Formula	System	Theory	Remark	Binding energy of the reactant to the surface (negative if bound) [eV]	net energy change from isolated reactants to isolated products [eV]	Reaction energy from isolated reactants to adsorbed products (before desorption) [eV]	Desorption energy of the gas-phase product [eV]
a-SiO2 (4.1 OH/nm²)	reaction O-H* + Si3H8 → O-SiH2(SiH3)* + SiH4 (first ligand exchange), calculated in a cell of 1.45 square nanometers	HSE06-D3(BJ)//r2SCAN+rVV10	not checked against measurements; one patch of a glass that a learned potential made	-0.85	-1.12	-1.31	0.20